Na1 O9 Rb2 Ta3 in #164 by DFT-HSE06 → ΔEf -2.66 eV per atom
In1 S1 Se1 Zr1 in #160 by r²SCAN+SOC → atomic volume 24.7 Å^3/atom
Cs2 Hg1 I1 in #63, with the lattice vectors of Cs2HgBr by DFT-HSE06 → electronic density of states near the Fermi level (within about 0.2 eV) 0.426 states/eV per atom
Au2 In1 Mg1 Zr8 in #139 by MACE-MPA-0 (machine-learned potential) → atomic volume 22.0 Å^3/atom
S1 Se7 Sn4 in #160 by DFT-HSE06 → calculated electronic band gap 1.10 eV
Cl3 F1 Rb2 V1 in #71, +2.4% strain along the [001] axis, no transverse cell relaxation by PBEsol+U (remark: not the ground state) → net magnetic moment μ 0.43 μB/atom
Hf3 Sb4 Sc1 Ti4 in #107 by r²SCAN+SOC → calculated electronic band gap 0.00 eV
Hf1 Nb1 Pt1 S6 in #156 by DFT-HSE06 (remark: doubtful: it includes the strain energy of another functional's geometry) → ΔEf -1.06 eV per atom